Calculated properties

Q: What does DFT (PBEsol) give for Ba₂HfNbSe₆ (P4/mmm, #123)?
A: The volume per atom is 26.8 Å3/atom.

Task: estimate the DFT (PBEsol) result for CuAg₅ (Cmmm, #65).
Answer: volume per atom 15.8 Å3/atom

Q: What does r2SCAN meta-GGA give for Mg₃SiO (Pm-3m, #221)?
A: The volume per atom is 14.5 Å3/atom.

Q: What does MS0 give for Y₂ZnSb₄ (P-4m2, #115)?
A: The volume per atom is 25.9 Å3/atom.

Task: estimate the DFT (PBEsol) result for Ag₃NbS₃Se (R3m, #160).
Answer: volume per atom 26.5 Å3/atom

Task: estimate the r2SCAN+rVV10 result for Ti₄MoWSe₂Te₁₀ (Cm, #8) (-2% uniaxial strain along [010]).
Answer: volume per atom 25.9 Å3/atom

Task: estimate the SevenNet-l3i5 (machine-learned potential) result for CeSeF (P6₃/mmc, #194).
Answer: volume per atom 20.2 Å3/atom

Task: estimate the revPBE0 result for InGaAs₂ (P3m1, #156).
Answer: volume per atom 25.9 Å3/atom